DFT-LDA predicts that L11 PtCu (remark: doubtful: it includes the strain energy of another functional's geometry) has a ΔH$_f$ of -0.09 eV atom⁻¹.
DFT (PBEsol) predicts that cubic europium difluoride has an electronic DOS in a window of about ±0.4 eV centered on the Fermi energy of 0.362 states/eV per atom, a spin polarisation near the Fermi level of 92.06 % and a largest local spin magnetic moment μ$_{spin}$ of 6.663 μB.